{"formula": "Pb3BaLi2", "sg": "P6/mmm", "xc": "DFT (PBEsol)", "mass per unit volume [g/cc]": 7.75, "energy above the lowest-energy combination of other phases [meV atom⁻¹]": -6, "density of states at the Fermi level [per eV per atom]": 0.38}